First-principles data

Within PBEsol, C_Al in zinc-blende AlAs [F4̄3m] (uncharged, spin magnetic moment 1 μB) (remark: from a small supercell, whose images affect the defect strongly) is found to have a d_C–As (4 nearest As) of 2.14 Å and a spring constant along the C–As axis for each of the 4 nearest As atoms of 3.3 eV/Å².
gaseous TaF4(NH2)⁻ (doublet, anion of: amidotetrafluorotantalum) was studied in ωB97X-D3(BJ), where its shortest centre–ligand Ta–F bond distance equals 1.928 Å, its longest centre–ligand distance r_max(Ta–F) equals 2.007 Å, its tantalum–nitrogen distance equals 1.991 Å, its smallest F–Ta–F bond angle equals 90 deg, its maximum F-Ta-F angle equals 180 deg and its smallest ∠(F–Ta–N) equals 89 deg.
Within transition-state theory on r²SCAN+rVV10, the reaction H* + H* → H2(g) (recombinative desorption) at two top atoms that surface each other across a trough (Si-H and Si-H) on H/Si(110) (cell cross-section 1.25 nm² parallel to the surface) (remark: this method missed its lab check on barriers) is found to have a log10(k/s⁻¹) at 400 °C of -3.0, a log10(k/s⁻¹) at 600 °C of 1.1, a log10(k/s⁻¹) at 800 °C of 3.6 and a log10(k/s⁻¹) at 1000 °C of 5.4.
Within r2SCAN, As_Hf in m-HfO₂ (μ_tot(q = 0) = 1 μB, μ_tot(q = -1) = 0 μB) (remark: one charge is never the lowest (negative U); the host also self-traps holes; from an extrapolated curve; such barriers missed their lab check, and real ones can be far lower) is found to have a classical activation energy for hole capture at charge -1, from the CC diagram of 0.05 eV.
an isolated pair of neutral P and Ni atoms (lowest electronic state found, the interaction energy over the bare nuclei's repulsion) was studied in scalar-relativistic r²SCAN (remark: not checked against measurements), where its ratio of the interatomic potential to the unscreened nuclear Coulomb repulsion at 0.2 Å equals 0.265, its ratio of the interatomic potential to the unscreened nuclear Coulomb repulsion at 0.25 Å equals 0.209, its ratio of the interatomic potential to the unscreened nuclear Coulomb repulsion at 0.3 Å equals 0.163, its ratio of the interatomic potential to the unscreened nuclear Coulomb repulsion at 0.35 Å equals 0.129, its ratio of the interatomic potential to the unscreened nuclear Coulomb repulsion at 0.4 Å equals 0.102 and its ratio of the interatomic potential to the unscreened nuclear Coulomb repulsion at 0.45 Å equals 0.0822.
A B_Si-C_N pair in beta-Si₃N₄ (charge +2, on the N site with 3 Si at 1.73 Å, atom: B with 3 N at 1.46 to 1.52 Å, part of the defect) was studied in PBEsol ΔSCF on r²SCAN geometries (remark: such values missed their lab check, which had only other elements), where its B 1s core-level shift with respect to B_Si in the -1 charge state equals 1.47 eV.
Mg-Zr co-doped wurtzite AlN with 8.33% Mg and 8.33% Zr on the cation sites ((0001) epitaxial film, -1% biaxial strain, alloy modeled by one Al₄₀Mg₄Zr₄N₄₈ SQS) was studied in LDA (remark: not checked against measurements), where its unit-cell dimension a equals 3.126 Å and its lattice parameter c equals 5.005 Å.
adsorbed Sc(C₂H₄)I₂ on Al/Sc-terminated Al₃Sc(111) was studied in rev-vdW-DF2, where its net atoms-in-molecules (AIM) charge of the adsorbate equals -1.08 e, its adsorption-induced work function shift Δφ for a surface area of 1.16 nm² per adsorbate equals -0.06 eV and its upper end of the adsorbate's harmonic vibrational spectrum equals 2931 1/cm.
An inhibitor layer of trimethoxy(propyl)silane (bound by Si(nPr)(OMe)3 + H* → SiC5H13O2* + CH4O) on amorphous WO₃ slab with a surface OH density of 4.1 per nm², modeling the native oxide on tungsten (1.46 nm² supercell, coverage of 0.7 molecules/nm²) was studied in r²SCAN+rVV10 (remark: one patch of a glass that a learned potential made), where its slab highest occupied molecular orbital (HOMO) energy, E − E_vac equals -7.35 eV and its conduction-band edge of the slab with respect to the vacuum level equals -4.88 eV.
Within PBEsol + Landauer transport, C at the Σ9 (114)[1-10] symmetric tilt grain boundary in bcc Mo (interstitial, 2.37 solute atoms per nm²) (remark: the same calculation in r2SCAN missed its lab check on pure metals' clean boundaries) is found to have a change in specific resistance relative to the clean grain boundary of 0.079 fΩ m², a Sharvin-corrected specific resistance of 0.921 fΩ m², an average probability of electron reflection of 53.8 % and a Landauer conductance divided by cross-sectional area of 0.5849 ×10¹⁵ S/m².
Within RPBE + transition-state theory with r²SCAN vibrations, CaSi₂ [R3̄m] (off-stoichiometric, +0.2 at.% Si) (remark: the same calculation in r2SCAN missed its lab check on diffusion in compounds; a lower path may exist) is found to have a diffusion activation energy Q in the c direction at 300 °C for net transport of entire formula units (not tracer diffusion) of 4.75 eV, a lg(D∥c/(cm²/s)) for net, non-tracer transport of complete formula units, T = 100 °C of -64.0, a lg(D∥c/(cm²/s)) for net, non-tracer transport of complete formula units, T = 300 °C of -41.6 and a lg(D∥c/(cm²/s)) for net, non-tracer transport of complete formula units, T = 400 °C of -35.4.
Within HSE06 on r²SCAN+rVV10 geometries, rutile-phase TiO₂ (biaxially strained (110) film, ε = 0%, space group P42/mnm) (remark: not checked against measurements) is found to have a calculated band-gap energy of 3.40 eV.
Within LAK on r²SCAN geometries, B-doped ZnO (P63mc, 2.78% of Zn sites substituted, 1.2×10²¹ cm⁻³) (non-SOC calculation, ordered array of neutral impurities, host at its undoped r2SCAN lattice constants) (remark: not checked against measurements) is found to have a rigid-band Fermi level above the CBM of the pristine host at the same electron density of 1.181 eV and a DOS at the Fermi level in the rigid-band approximation (undoped host, same electron density) of 2e+21 per eV per cm³.
Within CCSD(T)//ωB97X-D3(BJ), the gas-phase dissociative ionization e⁻ + SeMeCl → SeMe + Cl⁺ + 2 e⁻ (remark: not checked against measurements) is found to have a thermochemical reaction threshold ΔE(0 K) of 15.49 eV.
Within r²SCAN+rVV10, initially bare Cu(100), after adsorbing 11.8 O per nm² (1.01 nm² cell) (remark: a rebuilt layer, which a real surface needn't reach; from a provisional projection) is found to have a mean O-Cu ICOHP for added O bonded to 4 Cu of -2.40 eV and an ICOBI_avg (O–Cu) for added O with 4 O–Cu bonds of 0.29.
The reaction Hf* + 4 Htfac(g) → Hf vacancy holding 4 H + Hf(tfac)4(g) (tfac = trifluoroacetylacetonate) at a top Hf atom (originally bonded to 6 O) on clean (1̄11)-oriented slab of monoclinic HfO₂ (simulation cell with a 1.31 nm² cross-section parallel to the surface) was studied in r²SCAN+rVV10 (remark: this method missed its lab check on which materials etch), where its overall reaction energy per atom removed equals -2.84 eV.
Within B2GP-PLYP-D3(BJ)//ωB97X-D3(BJ), the gas-phase ion-pair formation e⁻ + Zr(OMe) → Zr⁺ + OCH3⁻ + e⁻ (remark: not checked against measurements; spin-contaminated; an atom's spin-orbit lowering may be too small) is found to have a thermochemical reaction threshold ΔE(0 K) of 9.85 eV.
Within LAK on r²SCAN geometries, Bi-substituted GaAs (F-43m, 1.56% Bi occupancy on the As site, 3.4×10²⁰ cm⁻³) (non-SOC calculation, ordered array of neutral impurities, host at its undoped r2SCAN lattice constants) (remark: not checked against measurements) is found to have a doping-induced valence band edge shift (aligned at the host cores) of 0.059 eV, a retained spectral weight at the valence band maximum (VBM) of 93 %, a Bi character at the top of the valence band of 5.4 %, a ΔEC on doping (host-core aligned) of 0.005 eV, a conduction-band-edge spectral weight after doping of 98 % and a Bi-projected weight of the conduction-band edge of 0.4 %.
Within LDA, (Sc, Ta)-codoped t-Hf₀.₅Zr₀.₅O₂ (P42/nmc) with dopants on 3.12% and 3.12% of cation sites, respectively (stress-free, Hf₁₅Zr₁₅ScTaO₆₄ SQS supercell, one configuration) (remark: not checked against measurements) is found to have a pseudocubic short-axis length of 5.012 Å, a length of the middle pseudocubic axis of 5.013 Å and a longest pseudocubic lattice constant of 5.106 Å.
Within PBE0-D3(BJ)//ωB97X-D3(BJ), the gas-phase ion-pair formation e⁻ + Rh(EtCp)(CO) → Rh(EtCp)⁻ + CO⁺ + e⁻ (remark: not checked against measurements; a ground state's spin is unsure) is found to have a thermochemical reaction threshold ΔE(0 K) of 15.47 eV.
the dissociation of adsorbed CHCHCHCHC into adsorbed CHCCHCHC and H on Ni(111) was studied in r²SCAN+rVV10//rev-vdW-DF2 (remark: not checked against measurements), where its reaction energy E_rxn, non-interacting separate adsorbates equals -0.09 eV.
Cᵢ in hexagonal BN was studied in G0W0@r²SCAN + r²SCAN+rVV10 relaxation energies (remark: a lower state may be missing; an unsure finite-size correction; the host's gap may be too narrow; not converged with the cell's size; not checked against measurements), where its double donor level (2+/+) above Ev equals 1.84 eV.
Within ωB97M-V//ωB97X-D3(BJ), the SnH(NH₂)₂⁻ + NH₂ dissociation channel of gas-phase SnH(NH₂)₃⁻ (remark: not checked against measurements; the ion is at best metastable) is found to have a dissociation energy at 0 K of 1.18 eV.
Within r²SCAN+rVV10, P42/nmc tetragonal ZrO₂, Nd on 6.25% of cation sites, compensating O vacancies on 1.56% of O sites (epitaxial constraint: polar phase (001), biaxial strain +2%, orientation of lowest energy for this phase, 1 SQS, Zr₃₀Nd₂O₆₃) (remark: not checked against measurements; the tetragonal cell is distorted, and is tetragonal only on average) is found to have a pseudocubic short-axis length of 5.092 Å, a length of the middle pseudocubic axis of 5.185 Å and a longest pseudocubic lattice constant of 5.401 Å.
Within r²SCAN+rVV10, MgCp2 adsorbed on hydroxylated bixbyite Y2O3(111), with 3.1 bridging OH per nm² (molecularly adsorbed at 0.52 per nm²) (remark: not checked against measurements; partly dissociated, with a bond stretched by over 18%) is found to have an adsorption energy E_ads (negative = exothermic) of -1.84 eV.
Si–N bond cleavage in Si(NH₂)₃-NHCH₃ (a cluster model of SiCN) by HF₂⁻ in aqueous solution (associative pathway, 3 additional explicit waters, etchant concentration 1 mol/L) was studied in ωB97M-V/SMD//B3LYP-D4 (remark: this method missed its lab check; ωB97M-V's Si-N barriers are far below those from measured etch rates), where its Gibbs free energy of activation ΔG‡ at 25 °C for the greatest climb from the reactants or any previously reached minimum equals 29.3 kJ/mol, its log10 of the Eyring rate constant per bond (s⁻¹) at 25 °C and 1 M etchant equals 7.7 and its per-bond log_10(k_TST/L mol⁻¹ s⁻¹) at 25 °C in the dilute limit equals 7.7.
Within r²SCAN+rVV10, pseudomorphic Ru on fcc Co(110) (2 monolayers) is found to have a Φ of 4.82 eV, a shortest distance between the first layer and substrate Co atoms of 2.57 Å, a Bader atomic charge averaged over the first layer of -0.09 e, a surface-layer spin moment per atom, magnitude, from Hirshfeld analysis of 0.34 μB and a d-band center of the top layer relative to the Fermi level of -1.69 eV.
Moᵢ in diamond (C) (electrically neutral) was studied in r²SCAN + T-matrix and Boltzmann transport (remark: this method missed its lab check; rough, as it's largely extrapolated to long waves), where its phonon heat conductivity for 1 × 10²¹ defects per cubic centimeter at room temperature equals 111 W/(m K).
Within LAK on r²SCAN geometries, an O atom (bonded to 2 In and 2 Zn; 2.81 Å from the defect) at interstitial H (charge +1; as a hydroxyl; nearest metals In at 2.5 Å, In at 2.6 Å, In at 2.9 Å, In at 3.2 Å and Zn at 3.2 Å) in amorphous In-Zn-O with In:Zn = 1:1 (remark: such values missed their lab check; a learned potential made the glass; includes a lasting rearrangement of the glass) is found to have a ¹⁷O quadrupole coupling constant (C_Q) of -1.94 MHz.
a Si dangling bond bonded to two Si atoms and one O atom near the SiO₂/strained Si₀.₇₅Ge₀.₂₅(001) interface, Si₀.₇₅Ge₀.₂₅ at the in-plane lattice constant of Si (0.7 Å into the Si0.75Ge0.25 from interface 2, total charge 0, reaction: Si-H → bare Si + H on a nearby anion) was studied in r²SCAN + transition-state theory with a kT/h prefactor (remark: one path at one site in one model; the same calculation in HSE06 missed its lab check), where its log₁₀ of the forward reaction rate (s⁻¹) including zero-point energy at 125 °C equals -26.7, its log₁₀ of the forward reaction rate (s⁻¹) including zero-point energy at 400 °C equals -10.3, its zero-point-corrected log10 of the reverse reaction rate in s⁻¹ at 125 °C equals 7.7 and its zero-point-corrected log10 of the reverse reaction rate in s⁻¹ at 400 °C equals 10.0.
Within r2SCAN, an In atom (neighbours O at 2.07, 2.09, 2.11, 2.17 and 2.17 Å; nearest metal Zn at 3.08 Å; 2.55 Å from the defect) at interstitial H (charge 0; as H on metal; nearest metals Zn at 1.7 Å, Zn at 2.0 Å, Zn at 2.5 Å, In at 2.6 Å and Zn at 3.0 Å) in amorphous In-Ga-Zn oxide (In:Ga:Zn = 5:1:6) (remark: a learned potential made the glass; the structure isn't a minimum in HSE06; this form is never the stable one in HSE06) is found to have a s-projected atomic spin population (PAW sphere) of -0.002 electrons, a np↑ − np↓ within the atomic PAW sphere of -0.002 electrons and an atomic d spin population ρd within the PAW radius of 0.001 electrons.
Within RPBE//r²SCAN+rVV10, the reaction O-H* + ZnMe2 → O-ZnMe* + CH4 (first ligand exchange) on hydroxylated cubic bixbyite In₂O₃(111) with 3.4 bridging OH groups per nm² (cell cross-section 1.78 nm² parallel to the surface) (remark: not checked against measurements) is found to have an energy of adsorption before reaction, with negative values for bound states of 0.21 eV, a net reaction energy including product desorption, from separated reactants to separated products of -0.17 eV, an energy of the separated products relative to the separated reactants, at the best site found of -0.99 eV, an E(adsorbed products) − E(separated reactants), before desorption of 0.00 eV and a product desorption energy of -0.17 eV.